Simulation summary

1. Mo1 N1 (P6₃mc), starting prototype: wurtzite: PET-OMAD-S (machine-learned potential) energy relative to the P63mc phase 316.9 meV per atom
2. Au1 Nd1 Pb1 (P6₃/mmc): SevenNet-0 (machine-learned potential) energy relative to the P63mc phase 74.90 meV per atom
3. Ca1 Ge2 (I4/mmm): DFT-LDA (remark: doubtful: it includes the strain energy of another functional's geometry) energy relative to the P63mc phase 175.1 meV per atom
4. C1 Si1 (P3m1): PET-MAD-S 1.6 (machine-learned potential) energy relative to the P63mc phase 1.33 meV per atom
5. wurtzite ZnS (P6₃mc), starting prototype: wurtzite: PET-OMat-S (machine-learned potential) energy relative to the P63mc phase 1.91 meV per atom
6. S2 Sn1 (I4̄2d): DFT-LDA energy relative to the P63mc phase 154.6 meV per atom
7. zinc-blende CdS: PET-MAD-S 1.6 (machine-learned potential) energy relative to the P63mc phase 2.74 meV per atom
8. WC-type WN: PET-OMat-S (machine-learned potential) energy relative to the P63mc phase 66.84 meV per atom
9. gamma-GaSe: vdW-DF-C09 energy relative to the P63mc phase -1.15 meV per atom
10. CsCl-type AgI: PBE+D3(BJ) energy relative to the P63mc phase 304.3 meV per atom
11. wurtzite GeC, starting prototype: wurtzite: r2SCAN meta-GGA energy relative to the P63mc phase 4.00 meV per atom
12. zinc-blende HfC (F-43m): DFT-LDA (remark: doubtful: it includes the strain energy of another functional's geometry) energy relative to the P63mc phase 101.5 meV per atom
13. Ga1 Te1 (R3m): PBE+D3(BJ) energy relative to the P63mc phase -1.69 meV per atom
14. rock-salt GaN (Fm3̄m): GFN1-xTB (tight binding) energy relative to the P63mc phase 172.1 meV per atom
15. wurtzite SiGe, starting prototype: wurtzite: r2SCAN meta-GGA (remark: doubtful: it includes the strain energy of another functional's geometry) energy relative to the P63mc phase -1.50 meV per atom